crystal; symmetry; theory; theoretical E_gap [eV]
CSi5N8; F-43m; DFT (LDA); 2.09